Simulation summary

InP (F-43m) at a substitutional Sc doping level of 3.1×10²⁰ cm⁻³ (In-site dopant fraction x = 1.56%) (periodic array of neutral dopants, at the undoped r2SCAN+rVV10 lattice, no spin-orbit coupling) was studied in TASK on r2SCAN geometries (remark: not checked against measurements), where its band centre of the second-lowest Sc d impurity band in the conduction band above the VBM equals 2.98 eV, its bottom of the second Sc d level from the bottom in the conduction band, referenced to the valence band maximum equals 2.95 eV, its highest energy of the second Sc d-like level from the bottom in the conduction band above the top of the valence band equals 3.16 eV, its filling of the second-lowest scandium d level in the conduction band equals 0.0 % and its Sc character of the second-lowest Sc d resonance in the conduction band equals 52 %.